First-principles data

Ir$_{2}$Ba$_{3}$O$_{9}$ in R$\bar{3}$m by r²SCAN => rigidity modulus 55 GPa, Young's modulus 140 GPa
AlMnSi in I4mm by r²SCAN => rigidity modulus 154 GPa, Young's modulus 363 GPa
CdCu$_{2}$O$_{4}$ in I4$_{1}$/a by r2SCAN+U => rigidity modulus 56 GPa, Young's modulus 148 GPa
Al$_{2}$CS in I$\bar{4}$2d by r²SCAN => rigidity modulus 75 GPa, Young's modulus 186 GPa